Computed values

tetragonal Zr₃Pt₅ (space group No. 123), Ta_Zr center (14-fold site), 1 in 12; optPBE-vdW (remark: doubtful: it includes the strain energy of another functional's geometry); substitution energy: 1.12 eV
trigonal MgCdZnSe₃ (space group No. 156), As_Se center (next to 1 Cd and 3 Mg), 1 in 12; PBEsol+D3(BJ) (remark: doubtful: it includes the strain energy of another functional's geometry); substitution energy: 2.67 eV
monoclinic TiNbCN (space group No. 12), Sn_Ti center (next to 5 C and 1 N), 1 in 12; r2SCAN+rVV10 (remark: doubtful: it includes the strain energy of another functional's geometry); substitution energy: 6.59 eV
trigonal ordered TaMoSe₂.₅Te₁.₅ (space group No. 156), P_Te center (site 1 of 3), 1 in 9; HSE (remark: doubtful: it includes the strain energy of another functional's geometry); substitution energy: 0.54 eV
tetragonal Hf₂Pt₉Zn (space group No. 123), Au_Pt center (site 2 of 4), 1 in 18; r²SCAN; substitution energy: 0.76 eV
trigonal Ba₅Cr₅O₁₄ (space group No. 164), S_O center (2-fold site), 1 in 14; r2SCAN+rVV10 (remark: not the ground state); substitution energy: 2.21 eV
monoclinic GaB₂P₃ (space group No. 8), Sn_P center (site 2 of 6), 1 in 12; HSE (remark: doubtful: it includes the strain energy of another functional's geometry); substitution energy: 2.67 eV
hexagonal Ca₅Bi₃ (space group No. 193), As_Bi center, 1 in 12; HSE; substitution energy: -0.41 eV
orthorhombic La₂CuZn₄Ga₃ (space group No. 21), In_Zn center (site 3 of 3), 1 in 12; PET-OMat-S (machine-learned potential); substitution energy: 0.05 eV
tetragonal MnSn₂ (space group No. 140), Lu_Sn center, 1 in 16; HSE (remark: doubtful); substitution energy: -1.26 eV
hexagonal TaNb₂AlB₈ (space group No. 191), W_Ta center, 1 in 4; r²SCAN; substitution energy: 1.81 eV
orthorhombic Sc₃S₄ (space group No. 65), Lu_Sc center (site 2 of 2), 1 in 12; GGA-PBEsol; substitution energy: -0.08 eV